Computed values

SnO (space group Pmn2₁), nanosheet, number of layers: 3; PBE+D3(BJ); electron affinity (EA) 3.3 eV [experiment: SnO (P4/nmm): electron affinity 3.8 eV (printed film about 4 nm thick, UPS)]
Rb4Al3GaO8 (space group P-4m2); GGA-PBEsol (remark: doubtful: the cell and its end members may not have kept one structure); mixing energy relative to RbAlO₂ and RbGaO₂ in the Fd3̄m structure -0.681 meV per atom